DFT results

With r²SCAN, we obtain for Ba2HO6Os [#8] an average QTAIM charge of Ba of 1.64 e, an average QTAIM charge of Os of 2.69 e, an average QTAIM charge of O of -1.09 e and an average QTAIM charge of H of 0.58 e.

With r²SCAN, we obtain for NiSc2 [#227] a calculated energy gap of 0.00 eV. As measured, it has a band gap of 0 eV (fcc, a metal, no gap).

Calculations on NiAlW2O8 [P1] with r2SCAN+U yield a mean Ni Bader volume of 8.6 Å^3, a mean Al Bader volume of 3.3 Å^3, a mean W Bader volume of 9.2 Å^3 and a mean O Bader volume of 11.7 Å^3.

Calculations on BLaO3 [#40] with HSE06 yield a calculated smallest direct gap of 6.43 eV and a calculated SOC-corrected band gap of 5.91 eV.

Calculations on Ni2S2Tl [#139] with r²SCAN yield a N(EF) with SOC of 0.67 per eV per atom.

Calculations on Al2H4O9Si2 [#9] with r2SCAN+rVV10 yield an effective hole mass parallel to b of 8.8 m_0, a m* of holes at 4° from the a-axis of 26 m_0 and a mh at 4° to the (001) plane normal of 46 m_0.

With r²SCAN, we obtain for Se3V2 [#1] an average QTAIM charge of V of 1.37 e and an average QTAIM charge of Se of -0.91 e.

With r²SCAN, we obtain for La2Rh4Si3Ti [#115] a L* (CIELAB colour) of 75, an a* value of -3, a yellowness (b*) of 1 and a metric chroma C*ab of 4.

With r²SCAN, we obtain for Y6CuAl2 [P42/mnm] an Y–Cu nearest-neighbor distance of 2.96 angstrom and an Y–Al nearest-neighbor distance of 3.13 angstrom.

With r2SCAN+rVV10, we obtain for RbGdBeS3 [Cmcm] a net magnetic moment μ of 0.00 μB per atom.

Calculations on Co4Ge3La2Sb [#99] with r²SCAN yield a lanthanum 5d occupation number per atom of 2.3, a centroid of the occupied La 5d PDOS (EF = 0) of -2.67 eV, a lanthanum 4f occupation number per atom of 0.2, a centroid of the occupied La 4f PDOS (EF = 0) of -1.82 eV, a cobalt 3d occupation number per atom of 7.9 and a centroid of the occupied Co 3d PDOS (EF = 0) of -1.97 eV.

Calculations on Ba3CdO6Ru [#167] with r²SCAN yield a Ru–O nearest-neighbor distance of 2.03 angstrom, a Cd–O nearest-neighbor distance of 2.37 angstrom and a Ba–O nearest-neighbor distance of 2.69 angstrom.